Simulation summary

bare Ru(0001) versus β-Si3N4(0001) with 6.0 OH and 6.0 NH per nm², initial uptake of tricarbonyl(trimethylenemethane)ruthenium after the inhibitor (dimethylamino)trimethylsilane (100 Pa; a layer with a one-molecule gap in each cell wherever it stays), precursor at 10 Pa; transition-state theory on optB88-vdW//r2SCAN+rVV10 (no better than guessing on published processes) (remark: r2SCAN+rVV10 missed its lab check on sticking probabilities; first steps on ideal surfaces, not a film's selectivity; the slab has a lower form; this approach missed its lab check on selectivity; uptake on Ru(0001) may be too high; uptake on hydroxylated Si3N4 is rough); log₁₀ of the uptake-rate ratio of Ru(0001) to hydroxylated Si3N4 at 150 °C 11.2